First-principles data

the gas-phase dissociative electron attachment e⁻ + MgCpBr → MgCp + Br⁻ was studied in PBE0-D3(BJ)//ωB97X-D3(BJ) (remark: not checked against measurements), where its thermochemical threshold energy at 0 K equals 0.93 eV. Within r2SCAN+rVV10, substitutional beryllium at the Hf site in the 180° polarization domain wall lying on (010) in Pca2_1 Hf₀.₅Zr₀.₅O₂ (cations ordered in alternating (001) layers, Pbca-type wall reversing the tetragonal pattern but keeping polar-layer registry, q = -2 defect on the (0, 0, 0) site of the paraelectric parent cell, one per 53 Å² of wall, switching path with O going through the cation plane) (remark: not checked against measurements) is found to have a barrier for the same area of wall without the defect of 0.743 eV.